First-principles data

According to r²SCAN with semicore states, an O atom (bonded to 1 Ga and 3 Zn at 1.88 to 2.08 Å) in amorphous In-Ga-Zn oxide (In:Ga:Zn = 1:2:1) (defect-free, quenched sample 1) (remark: such values missed their lab check; a learned potential made the glass) has a C_Q(¹⁷O) of -2.50 MHz.
At the LAK on r²SCAN geometries level, an O atom (bonded to 2 Ga and 1 Zn; 2.88 Å from the defect) at an O vacancy (charge +2; the missing O was bonded to 3 In and 1 Ga; nearest metals In at 2.2 Å, Ga at 2.4 Å, In at 2.4 Å, In at 2.6 Å and Ga at 3.4 Å) in amorphous InGaZnO₄ (a-InGaZnO₄) (remark: such values missed their lab check; a learned potential made the glass) shows a C_Q(¹⁷O) of 5.15 MHz.
According to r2SCAN, an O atom (bonded to 3 Ga; 2.94 Å from the defect) at an O vacancy holding one H (charge +1; as H on metal; the missing O was bonded to 2 In and 1 Ga; nearest metals Ga at 1.8 Å, In at 2.2 Å, In at 2.4 Å, Ga at 3.4 Å and Zn at 3.5 Å) in amorphous In-Ga-Zn-O (In:Ga:Zn = 3:1:2) (remark: such values missed their lab check; a learned potential made the glass) has a C_Q(¹⁷O) of 6.14 MHz and an EFG asymmetry parameter η of 0.33.
According to r2SCAN, an O atom (bonded to 1 Ga and 2 Zn; 2.94 Å from the defect) at an O vacancy (charge +2; the missing O was bonded to 2 Ga and 2 Zn; nearest metals Zn at 2.4 Å, Ga at 2.4 Å, Zn at 2.5 Å, Ga at 3.0 Å and Zn at 3.1 Å) in amorphous In-Ga-Zn-O (In:Ga:Zn = 1:3:6) (remark: such values missed their lab check; a learned potential made the glass) has a C_Q(¹⁷O) of 5.74 MHz and an EFG asymmetry parameter η of 0.33.
According to r2SCAN, an O atom (bonded to 2 Ga and 2 Zn; 3.40 Å from the defect) at interstitial H (charge -1; as H on metal; nearest metals Zn at 1.6 Å, Zn at 1.9 Å, Zn at 2.6 Å, Ga at 2.8 Å and Zn at 3.2 Å) in amorphous In-Ga-Zn-O (In:Ga:Zn = 1:1:2) (remark: such values missed their lab check; a learned potential made the glass; usually not the lowest form at this charge) has a C_Q(¹⁷O) of -1.93 MHz and an EFG asymmetry parameter η of 0.25.
At the r2SCAN level, an O atom (bonded to 3 In and 1 Ga; 2.09 Å from the defect) at interstitial H (charge -1; as a hydroxyl; nearest metals In at 2.4 Å, In at 2.5 Å, In at 2.6 Å, Ga at 2.8 Å and In at 3.1 Å) in amorphous In-Ga mixed oxide with a molar In-to-Ga ratio of 2:1 (remark: such values missed their lab check; a learned potential made the glass; the structure isn't a minimum in HSE06; it may ionize in a larger cell; metals trap two of the electrons, and in HSE06 such forms are almost never as stable as charge +1) shows a C_Q(¹⁷O) of 3.44 MHz and an EFG asymmetry parameter η of 0.42.
According to LAK on r²SCAN geometries, an O atom (bonded to 3 In and 1 Ga at 1.82 to 2.31 Å) in amorphous In-Ga-Zn-O (In:Ga:Zn = 2:1:2) (no defects, quench #3) (remark: such values missed their lab check; a learned potential made the glass) has a C_Q(¹⁷O) of -2.23 MHz.
At the LAK on r²SCAN geometries level, an O atom (bonded to 2 In and 1 Ga; 3.95 Å from the defect) at interstitial H (charge +1; as a hydroxyl; nearest metals In at 2.4 Å, In at 2.6 Å, Ga at 2.7 Å, In at 3.1 Å and In at 3.3 Å) in amorphous In-Ga-Zn-O (In:Ga:Zn = 2:2:1) (remark: such values missed their lab check; a learned potential made the glass; includes a lasting rearrangement of the glass) shows a C_Q(¹⁷O) of 4.89 MHz.